DFT results

Task: estimate the PBEsol result for tetragonal MgCoO2 (P4/mmm, No. 123) (remark: not the ground state).
Answer: lowest zone-centre optic mode frequency (negative when imaginary) 198.3 cm⁻¹

Task: estimate the r2SCAN result for trigonal Sc3InAl2N6 (P-3m1, No. 164).
Answer: B_0 224 GPa

Q: What does LDA give for orthorhombic Ba3SrCo2Pd2N2 (Fmmm, No. 69) (remark: doubtful: it includes the strain energy of another functional's geometry)?
A: The ΔE_f is -0.56 eV atom⁻¹.

Q: What does PET-OMat-S (machine-learned potential) give for cubic Mg4HfSnO8 (F-43m, No. 216)?
A: The G_VRH is 59.73 GPa, the Hill-averaged Young's modulus is 158.1 GPa, the C11 is 187.7 GPa, the C12 is 130.2 GPa, the C44 is 97.09 GPa and the ν (Hill average) is 0.324.

Task: estimate the PBEsol result for tetragonal Ni4PtAl5 (P4/mmm, No. 123).
Answer: lowest zone-centre optic mode frequency (negative when imaginary) 69.82 cm⁻¹

Q: What does optB88-vdW give for orthorhombic InGa3Al2N6 (C222, No. 21)?
A: The calculated min. direct gap is 1.862 eV.

Q: What does PBEsol give for rhombohedral Y2VPt3 (R-3m, No. 166)?
A: The B_0 is 164 GPa.

Q: What does r2SCAN give for rhombohedral LaAuGa2 (R-3m, No. 166)?
A: The lowest zone-centre optic mode frequency (negative when imaginary) is 72.15 cm⁻¹.